Computed values

PBEsol ΔSCF on r2SCAN+rVV10 geometries predicts that a surface Cu atom (bonded to O, and to C of the adsorbate; 0.5 Å below the adsorbate-free surface's top heavy atom) beside intact adsorbed Mo(CO)6 on pristine Cu$_{2}$O(111) (0.81 nm⁻² coverage) (remark: its lab check passed, but had no case like this; another termination may be more stable; the surface is metastable, as it has a lower form; partly dissociated, with a bond stretched by over 18%; includes a rearrangement of the slab; a bond of the surface opens; less sure, as electrons probably drifted into a level that the hole pulls down; less sure for a transition metal in a compound) has a ΔE$_{B}$(Cu 2p3/2) relative to the substrate line of 0.89 eV.